First-principles data

Crystal	Space group	System	Method	Remark	Result
Mo2SSe2Te	Cm, no. 8	2D sheet, 1 layer	r2SCAN+rVV10	doubtful: it includes the strain energy of another functional's geometry	formation energy -0.61 eV/atom
sodium magnesium aluminum sulfide NaMg2AlS4	I-42m, no. 121	(100)-oriented surface, 12.0 Å film	OFR2	-	electron affinity 3.62 eV
LuScCF2	C2/m	-	PBEsol	-	bulk modulus 87 GPa
Cu3NbSe3Te	R3m	-	HSE06	-	calculated widest gap near the Fermi level 1.944 eV; calculated gap between filled and empty levels 1.944 eV
Nb4V3MoCr16 intermetallic	P-43m, no. 215	-	MS-PBEl	doubtful: it includes the strain energy of another functional's geometry	formation energy 0.15 eV/atom
TaPt	Pmma	neutral Pt-on-Ta antisite (site 1 of 2), 24-atom cell	r2SCAN	-	mean outward shift of the defect site's first shell of neighbours -0.001 Å; largest shift of a host atom 0.090 Å
gamma′-trinickel aluminide	Pm-3m, no. 221	Co(Al), 1 in 8	PBEsol+DMFT	-	largest lasting moment of a d shell in the paramagnet 1.467 μB; largest instantaneous moment of a d shell 1.839 μB
Sc3In2Al3N8	P3m1	neutral In vacancy (site 2 of 2), 48-atom cell, from the pure elements	PBEsol	-	formation energy 6.47 eV
CdS2Se2Zn3	Cm, no. 8	(010)-oriented surface, 5.9 Å film	LDA	-	ionization energy 5.93 eV
magnesium scandium selenide Mg4ScSe5	I4/mmm, no. 139	(110)-oriented surface, 10.8 Å film	r2SCAN	-	surface energy 0.44 J/m2
eulytine (bismuth orthosilicate)	-	Cd(Bi), 1 in 8	optPBE-vdW	doubtful: it includes the strain energy of another functional's geometry	substitution energy 2.41 eV
chrome carbide (Cr3C2)	Cmcm, no. 63	(110)-oriented surface, 10.7 Å film	r2SCAN	-	surface energy 3.07 J/m2
Hf8Sn intermetallic	I4/mmm, no. 139	(101)-oriented surface, 7.8 Å film	SCAN+rVV10	-	calculated band gap 0.00 eV
IrBi2 intermetallic	C2/m, no. 12	(110)-oriented surface, 7.8 Å film	HISS	-	density of states within about 0.2 eV of the Fermi level 0.427 states/eV per atom
pyrite-type palladium pernitride	-	Ru(Pd), 1 in 16	optB88-vdW	doubtful: it includes the strain energy of another functional's geometry	substitution energy -0.08 eV
bismuth diselenide (BiSe2)	C2/m, no. 12	2D sheet, 1 layer	r2SCAN+D3(BJ)	-	cleavage energy 0.44 J/m2
cobalt rhodium nickel silicide CoRhNi4Si6	I4/mmm, no. 139	-	HSE06	-	calculated band gap 0.00 eV
LaYAuZn	P4mm	neutral Au interstitial, 32-atom cell	r2SCAN	-	largest shift of a host atom 1.363 Å
ScPt5Pd2 intermetallic	I4/mmm, no. 139	Pt(Pd)^0, 32-atom cell	HISS	-	density of states within about 0.4 eV of the Fermi level 0.616 states/eV per atom
cadmium mercury telluride Cd2HgTe3	Pmn21, no. 31	(010)-oriented surface, 13.8 Å film	HSE06	-	calculated smallest direct gap 1.756 eV
Mg3IrCu2 intermetallic	P-3m1, no. 164	-	r2SCAN+SOC	-	volume 15.0 Å³/atom
MoNi5	F-43m	-	MACE-MPA-0 (machine-learned potential)	-	bulk modulus 244 GPa
zinc orthovanadate (Zn3V2O8)	Cmce, no. 64	As(O) (4-fold site), 1 in 16	PBEsol	doubtful: the moment doesn't fit the electron count, so bands are partly filled on this k-mesh	net spin moment of the cell 0.500 μB; largest spin moment on one atom 0.143 μB
TaNbAu4 intermetallic	Cmmm, no. 65	-	HSE12s	-	calculated band gap 0.00 eV
MgPdAu6 intermetallic	Fmmm, no. 69	(110)-oriented surface, 9.3 Å film	HSE06	doubtful: it includes the strain energy of another functional's geometry	surface energy 0.93 J/m2
cadmium platinum rhodium oxide CdPtRh2O6	Cmmm, no. 65	Vac(Rh)^0, 30-atom cell, from the pure elements	OFR2	doubtful: it includes the strain energy of another functional's geometry	formation energy 4.57 eV
MgPt2Zn2Ga2 intermetallic	R-3m, no. 166	H(i)^0, 28-atom cell	HSE12s	-	density of states within about 0.4 eV of the Fermi level 0.229 states/eV per atom
HfPd2	I4/mmm	-	r2SCAN	-	density of states within about 0.4 eV of the Fermi level 0.523 states/eV per atom
Nb2IrAl3 intermetallic	P63/mmc, no. 194	(10-10)-oriented surface, 13.4 Å film	MS0	-	density of states within about 0.2 eV of the Fermi level 0.462 states/eV per atom
La2AsSb	P63/mmc	-	MACE-MPA-0 (machine-learned potential)	-	shear modulus (Hill average) 31.31 GPa; Young's modulus (Hill average) 77.91 GPa; elastic constant C11 81.15 GPa; elastic constant C12 29.65 GPa; elastic constant C13 34.03 GPa; elastic constant C33 103.1 GPa
TiTaAl intermetallic	P63/mmc, no. 194	(10-10)-oriented surface, 7.9 Å film	PBEsol	-	density of states within about 0.2 eV of the Fermi level 0.939 states/eV per atom
magnesium cadmium zinc sulfide Mg2Cd3ZnS6	P3m1, no. 156	Cu(Cd) (site 1 of 3), 1 in 12	PBEsol	doubtful: the moment doesn't fit the electron count, so bands are partly filled on this k-mesh	net spin moment of the cell 0.555 μB; largest spin moment on one atom 0.213 μB